Simulation summary

InAl2P2As in I-4m2, +1.5% biaxial strain in the (001) plane; GFN1-xTB (tight binding); strain energy Es: 2.221 meV/atom; direction-averaged in-plane stress σip (positive for tension): 1.012 GPa
cubic aluminum arsenide, +4.5% uniaxial strain along [001]; DFT-LDA; strain energy Es: 11.42 meV/atom; stress along the uniaxial loading direction (positive for tension): 3.816 GPa
antifluorite rubidium sulfide in Fm-3m, +1.2% biaxial strain in the (110) plane; GGA-PBEsol; strain energy Es: 0.606 meV/atom; direction-averaged in-plane stress σip (positive for tension): 0.343 GPa
cubic diamond (carbon), +1.6% uniaxial strain along [001], other dimensions held; GGA-PBE; strain energy Es: 4.745 meV/atom; stress along the uniaxial loading direction (positive for tension): 16.52 GPa
sphalerite-type cadmium telluride, +2.25% biaxial strain in the (111) plane; DFT-LDA; strain energy Es: 7.676 meV/atom; direction-averaged in-plane stress σip (positive for tension): 1.709 GPa
zinc-blende ZnSe in F-43m, +1% biaxial strain in the (111) plane; PET-OMat-S+D3(BJ) (machine-learned potential); strain energy Es: 1.821 meV/atom; direction-averaged in-plane stress σip (positive for tension): 1.263 GPa
B2NAs in P-4m2, -3% uniaxial strain along [110]; PET-OMat-S (machine-learned potential); strain energy Es: 7.267 meV/atom; stress along the uniaxial loading direction (positive for tension): -7.672 GPa
alpha-tantalum, +3% biaxial strain in the (001) plane, other dimensions held; spline MEAM (force field); strain energy Es: 43.62 meV/atom; direction-averaged in-plane stress σip (positive for tension): 11.46 GPa
fluorite cadmium fluoride in Fm-3m, -1.6% biaxial strain in the (001) plane; PET-OMat-S (machine-learned potential); strain energy Es: 3.717 meV/atom; direction-averaged in-plane stress σip (positive for tension): -2.800 GPa
B2AsSb in R3m, +3% biaxial strain in the (11-20) plane; PET-MAD-S 1.6 (machine-learned potential); strain energy Es: 24.12 meV/atom; direction-averaged in-plane stress σip (positive for tension): 7.671 GPa
layered LiRhO2 in R-3m, -3% biaxial strain in the (0001) plane, other dimensions held; GGA-PBEsol; strain energy Es: 21.34 meV/atom; direction-averaged in-plane stress σip (positive for tension): -12.62 GPa
Cu2O (cuprous oxide) in Pn-3m, +0.5% biaxial strain in the (001) plane; PET-OMat-S (machine-learned potential); strain energy Es: -0.078 meV/atom; direction-averaged in-plane stress σip (positive for tension): -0.155 GPa
rock-salt sodium fluoride, -1% uniaxial strain along [111]; GGA-PBEsol; strain energy Es: 0.282 meV/atom; stress along the uniaxial loading direction (positive for tension): -0.667 GPa
cubic gallium arsenide, -4.5% biaxial strain in the (111) plane; GGA-PBE; strain energy Es: 49.52 meV/atom; direction-averaged in-plane stress σip (positive for tension): -7.864 GPa
AlB2N2P in P3m1, -0.75% biaxial strain in the (0001) plane; LAK; strain energy Es: 1.931 meV/atom; direction-averaged in-plane stress σip (positive for tension): -3.751 GPa
zinc-blende indium phosphide, -1% uniaxial strain along [111]; PBE+D3(BJ); strain energy Es: 0.877 meV/atom; stress along the uniaxial loading direction (positive for tension): -1.059 GPa
cristobalite-like boron phosphate, +1.5% biaxial strain in the (110) plane; PBEsol+D3; strain energy Es: 2.635 meV/atom; direction-averaged in-plane stress σip (positive for tension): 2.775 GPa
rock-salt titanium carbide in Fm-3m, -1.6% biaxial strain in the (001) plane; MEAM (force field); strain energy Es: 10.58 meV/atom; direction-averaged in-plane stress σip (positive for tension): -10.14 GPa
cubic barium fluoride in Fm-3m, +3% uniaxial strain along [110]; GGA-PBEsol; strain energy Es: 3.612 meV/atom; stress along the uniaxial loading direction (positive for tension): 2.002 GPa
cubic aluminum phosphide, -1.2% biaxial strain in the (001) plane; r2SCAN meta-GGA; strain energy Es: 2.652 meV/atom; direction-averaged in-plane stress σip (positive for tension): -1.735 GPa
3C-silicon carbide, +1.5% uniaxial strain along [111]; CHGNet 0.3.0 (machine-learned potential); strain energy Es: 1.425 meV/atom; stress along the uniaxial loading direction (positive for tension): 2.892 GPa
B1 strontium selenide, -2.4% biaxial strain in the (001) plane; GGA-PBEsol; strain energy Es: 15.14 meV/atom; direction-averaged in-plane stress σip (positive for tension): -3.345 GPa
Ni2Ga3 in P-3m1, +2% biaxial strain in the (0001) plane, other dimensions held; r2SCAN meta-GGA (remark: doubtful); strain energy Es: 10.76 meV/atom
cubic strontium chloride, +2% biaxial strain in the (001) plane; GGA-PBEsol; strain energy Es: 3.997 meV/atom; direction-averaged in-plane stress σip (positive for tension): 1.562 GPa